{"formula": "a-GaZnO (Ga:Zn = 1:1)", "case": "Zn atom (with a share of the trapped electrons; neighbours O at 1.90 and 2.09 Å; nearest metal Zn at 2.62 Å; 1.56 Å from the defect) at an O vacancy (charge 0; the missing O was bonded to 1 Ga and 3 Zn; nearest metals Zn at 1.6 Å, Zn at 1.6 Å, Zn at 1.9 Å, Ga at 2.2 Å and Ga at 3.2 Å)", "xc": "HSE06 on r2SCAN geometries", "remark": "such values missed their lab check; a learned potential made the glass", "quadrupole coupling C_Q of ⁶⁷Zn [MHz]": 37.0, "field-gradient asymmetry η": 0.83}
{"formula": "fluorinated monoclinic HfO2(-111) surface at a F coverage of 18.3 nm⁻²", "case": "reaction Hf* + 4 F* + 2 SiH4(g) → Hf vacancy + HfH2F2(g) + 2 SiH3F(g) at a top Hf atom (originally bonded to 6 F; already out on the surface, 6.3 Å from its lattice site), in a rebuilt form of the surface, 1.31 nm² cell", "xc": "r2SCAN+rVV10", "remark": "this method missed its lab check on which materials etch; the surface has many rebuilt forms, and lower ones may exist; the surface is metastable, as it has a lower form", "overall reaction energy per atom removed [eV]": 4.79}
{"formula": "wurtzite AlN", "sg": "P6_3mc, #186", "case": "B–Sc complex (B_Al–Sc_Al), charge 0, C1 symmetry, local vibrational mode: the highest of 2, mainly a stretch of N-B, in a phonon gap", "xc": "RPBE at r2SCAN's lattice", "remark": "its lab check passed, but had no case like this", "harmonic wavenumber [cm-1]": 621}
{"formula": "beta-Si3N4", "sg": "P63/m", "case": "C on Si's site next to Mg on Si's site, charge -1, spin 1/2, about C1 symmetry, nucleus: Si with 4 N at 1.70 to 1.74 Å, 1.7 Å from the atom with the most spin", "xc": "r2SCAN on HSE06 geometries", "net spin on the atom (in its Voronoi cell) [electrons]": 0.005}
{"formula": "monolayer ZrS2 on a polar monolayer of CuBiP2S6", "case": "√3×√3 on 1×1 cells, rotated by 30°, the polar layer strained to fit, the polar layer's dipole towards ZrS2, which lies on its side with the Cu", "xc": "rev-vdW-DF2", "remark": "not checked against measurements", "interlayer spacing between the facing atomic planes [Å]": 2.990, "electrostatic potential step (vacuum above minus below) [V]": 0.250}
{"formula": "amorphous indium gallium zinc oxide with an atomic ratio of In:Ga:Zn = 1:4:1", "case": "O atom (neighbours Ga at 1.84 Å (which has 4 O), Ga at 1.87 Å (4 O), Ga at 2.04 Å (6 O)), defect-free, quenched sample 3", "xc": "r2SCAN ΔSCF", "remark": "not checked against measurements; a learned potential made the glass", "core-level O 1s binding-energy shift (relative to its element's mean in the defect-free film) [eV]": -0.02}
{"formula": "LiF(100)", "case": "ligand transfer F* + BCl3 → Cl* + BFCl2, which hands Cl to a top Li atom (originally bonded to 5 F), 1.18 nm² cell", "xc": "transition-state theory on r2SCAN+rVV10", "remark": "this method missed its lab check on barriers; a lower path may exist; the saddle may be that of another motion", "log10 of the rate of crossing the barrier in s⁻¹ (from the gas at 1 Torr, per free site, 150 °C)": 3.5, "log10 of the rate of crossing the barrier in s⁻¹ (from the gas at 1 Torr, per free site, 250 °C)": 3.0, "log10 of the rate of crossing the barrier in s⁻¹ (from the gas at 1 Torr, per free site, 350 °C)": 2.8, "log10 of the rate constant of crossing the barrier in s⁻¹ (from the adsorbed state, 150 °C)": 6.0, "log10 of the rate constant of crossing the barrier in s⁻¹ (from the adsorbed state, 250 °C)": 7.3, "log10 of the rate constant of crossing the barrier in s⁻¹ (from the adsorbed state, 350 °C)": 8.1}
{"formula": "tetragonal GeO2", "case": "interstitial H (H_i), charge +1, no free-carrier scattering, 1e20 defects/cm³, 300 K, relaxation-time approximation", "xc": "r2SCAN + T-matrix and Boltzmann transport", "remark": "this method missed its lab check on dopants that give free carriers; the defect's scattering is probably a little low", "phonon frequency (below which 50% of the heat is carried) [THz]": 3.9, "phonon mean free path (below which 50% of the heat is carried) [nm]": 72}
{"formula": "NH2NH on Cl-precovered Mo(321) (7.2 Cl/nm²)", "case": "1.11 nm² cell", "xc": "optB88-vdW//rev-vdW-DF2", "remark": "the same calculation in rev-vdW-DF2 missed its lab check on clean surfaces", "formation energy (against NH3(g) and H2(g)) [eV]": 0.14, "change in adsorption energy from the clean surface (positive if weaker) [eV]": 0.51}
{"formula": "diamond cubic Si", "sg": "Fd-3m, #227", "case": "Au–Se complex (Au_Si–Se_Si), in its lowest form at each charge", "xc": "r²SCAN", "relaxation volume (charge 0) [Å³]": 8.5, "slope of the formation energy with tensile biaxial strain in the (001) plane (charge 0, minimum over orientations) [meV/%]": -109, "slope of the formation energy with tensile biaxial strain in the (001) plane (charge 0, maximum over orientations) [meV/%]": -44, "slope of the formation energy with tensile strain under uniaxial stress along [110] (charge 0, minimum over orientations) [meV/%]": -73, "slope of the formation energy with tensile strain under uniaxial stress along [110] (charge 0, maximum over orientations) [meV/%]": 7}
{"formula": "a-InGaO (In:Ga = 3:1)", "case": "In atom (bonded to 5 O at 2.06 to 2.20 Å), defect-free, quenched sample 7", "xc": "HSE06 on r2SCAN geometries", "remark": "such values missed their lab check, which had only other elements; a learned potential made the glass", "quadrupole coupling C_Q of ¹¹⁵In [MHz]": -170}
{"formula": "amorphous In-Zn oxide (In:Zn = 5:1)", "case": "O atom (bonded to 4 In; 3.02 Å from the defect) at an O vacancy (charge +2; the missing O was bonded to 2 In and 1 Zn; nearest metals Zn at 2.3 Å, In at 2.5 Å, In at 2.9 Å, Zn at 3.2 Å and In at 3.2 Å)", "xc": "r²SCAN", "remark": "not checked against measurements; a learned potential made the glass; without the cell's charged background, about 0.2 eV higher per unit of positive charge; with the core hole its sign may differ", "initial-state O 1s binding-energy shift (relative to its element's mean in the defect-free film) [eV]": 0.68, "initial-state O 1s binding-energy shift (relative to the same atom without the defect) [eV]": 0.11}
{"formula": "cubic InP", "sg": "F-43m, #216", "case": "O–P complex (O_P–P_In), charge +1, C3v symmetry, local vibrational mode: the 6th highest of 7 found about its light atoms, in a phonon gap", "xc": "r²SCAN", "remark": "its lab check passed, but had no case like this; further local modes may be missing", "harmonic wavenumber [cm-1]": 203}
{"formula": "SiC", "sg": "P6_3mc, #186", "case": "N substituting for C at the Si-core basal-plane 90° Shockley partial, 4H polytype, Burgers vector 1/3⟨1-100⟩, line along ⟨11-20⟩, glide plane (0001), core structure: glide set, with the single-period reconstruction, one defect per 12.3 Å of line", "xc": "HSE06 on r2SCAN geometries", "remark": "the same calculation in r2SCAN missed its lab check in Si; the clean core has a lower form, which was corrected for", "binding energy to the dislocation (positive if they attract, Fermi level 0.76 eV above the valence band) [eV]": 0.25, "binding energy to the dislocation (positive if they attract, Fermi level 2.61 eV above the valence band) [eV]": 0.76}
{"formula": "the gas-phase dissociative electron attachment e⁻ + AlMe2(NC4H8) → AlMe(NC4H8) + CH3⁻", "case": "ligand: pyrrolidino", "xc": "CCSD(T)//ωB97X-D3(BJ)", "remark": "not checked against measurements", "thermochemical threshold energy at 0 K [eV]": 3.52}
{"formula": "BiSbTe3", "sg": "P2/m, #10", "case": "Li-for-Bi substitution (Li_Bi), an ordered alloy", "xc": "r2SCAN+rVV10", "Bader charge of the Li atom (defect charge -2) [e]": 0.89}
{"formula": "gas-phase reaction Mo((CH3)3CN)2(N(CH3)2)2 + SiH4 ⟶ Mo((CH3)3CNH)((CH3)3CN)(N(CH3)2)2(SiH3), an addition", "xc": "transition-state theory with Eckart tunneling on PW6B95-D3(BJ)//ωB97X-D3(BJ)", "remark": "not checked against measurements; may be far slower at low pressure", "log10 of the rate constant in cm³ molecule⁻¹ s⁻¹ (100 °C, high-pressure limit)": -37.2, "log10 of the rate constant in cm³ molecule⁻¹ s⁻¹ (200 °C, high-pressure limit)": -32.2, "log10 of the rate constant in cm³ molecule⁻¹ s⁻¹ (300 °C, high-pressure limit)": -28.9, "log10 of the rate constant in cm³ molecule⁻¹ s⁻¹ (400 °C, high-pressure limit)": -26.6}
{"formula": "aqueous conversion of [Bi(C5H7O2)(OH)(H2O)2]⁺ (roughly square pyramidal, singlet, ligand bound by 2 carbonyl O) to [Bi(C5H7O2)(OH)(H2O)]⁺ (seesaw, singlet, ligand bound by 2 carbonyl O)", "case": "balanced by liquid water; ligand, in any protonation state: acetylacetonate", "xc": "ωB97M-V/SMD//B3LYP-D4 with no outer waters", "remark": "not checked against measurements", "standard Gibbs energy change at 25 °C [kJ/mol]": -1.5}
{"formula": "Al(CH3CH(CH2)CH3)3 adsorbed on Al/Sc-terminated Al3Sc(111) precovered with 2.5 (Cp) per nm²", "case": "2.03 nm² cell", "xc": "RPBE//rev-vdW-DF2", "remark": "the same calculation in rev-vdW-DF2 missed its lab check on clean surfaces; it binds differently on the clean surface", "change in adsorption energy from the clean surface (positive if weaker) [eV]": 0.45}
{"formula": "bilayer of α-In2Se3-type Ga2Te3 (fourfold side down) sliding from AbBcA BaAcB to AbBcA CbBaC stacking", "case": "sites lettered from the bottom, anions in capitals", "xc": "r2SCAN+rVV10", "remark": "not checked against measurements", "magnitude of the electrostatic potential step across a lone α-In2Se3-type Ga2Te3 layer on this lattice [V]": 0.88}
{"formula": "lone Ni adatom at a square-microfaceted A step on Cu(111)", "xc": "RPBE", "energy at the step's foot relative to the terrace [eV]": -0.728}
{"formula": "hydroxylated monoclinic ZrO2(001), with 7.5 bridging OH per nm²", "case": "reaction O-H* + Hf(NMe2)4 → O-Hf(NMe2)3* + HNMe2 (first ligand exchange), 1.07 nm² cell", "xc": "r2SCAN+rVV10", "remark": "this method missed its lab check on barriers; no saddle was found; the barrier from the intact adsorbed state is unknown; the path ends above the lowest product, and the step's own rise may be far lower", "overall barrier (largest rise from any state to a later one, desorption included) [eV]": 0.59}
{"formula": "hexagonal La2O3", "sg": "P-3m1, #164", "case": "Zr–O complex (Zr_La–O_i), charge +2, spin 1/2, about C1 symmetry, nucleus: O with 1 O at 1.33 Å, 1 Zr at 2.33 Å and 3 La at 2.57 to 2.97 Å, part of the defect and with the most spin", "xc": "PBEsol on HSE06 geometries", "remark": "the sign means little, as η is near 1", "quadrupole coupling eQVzz/h of ¹⁷O [MHz]": 12.5}
{"formula": "polar orthorhombic (Pca21) HfO2 with Mg on 6.25% of the cation sites and compensating vacancies on 3.12% of the O sites", "case": "(111) film at -2% biaxial strain, one quasi-random Hf30Mg2O62 cell, uniform polarization reversal with oxygen crossing the cation planes, through Pbcm", "xc": "GGA-PBEsol", "remark": "not checked against measurements", "switching barrier [meV per formula unit]": 151.9, "energy of the reversed state relative to the start, with the dopants left in place [meV per formula unit]": 10.2, "spontaneous polarization (half the charge switched along c) [μC/cm²]": 68.3}